At the DFT (r2SCAN) level, the (110) facet of tetragonal Nb2Zr [I4/mmm] shows a γ_surf of 1.90 J/m^2.
According to DFT (r2SCAN), the (110) surface of Pr2HoSi2 [P4/mbm] has a γ_surf of 1.25 J/m^2.
According to DFT (r2SCAN), the (001) facet of monoclinic Zr4BN2 [C2/m] has a γ_surf of 1.88 J/m^2.
At the DFT (r2SCAN) level, the (221) facet of monoclinic CdAg2SiTe3S [Cm] shows a γ_surf of 0.29 J/m^2.
According to DFT (r2SCAN), the (211) surface of Ti6IrZn [Pm-3] has a γ_surf of 2.03 J/m^2.
According to DFT (r2SCAN), the (110) facet of tetragonal RuZr4Te4 [I4/m] has a γ_surf of 0.36 J/m^2.
According to DFT (r2SCAN), the (310) facet of cubic La3SiCl3 [I4132] has a γ_surf of 0.53 J/m^2.
According to r2SCAN+rVV10, the (101) facet of tetragonal Mg5Te4S [I-4m2] has a γ_surf of 0.56 J/m^2.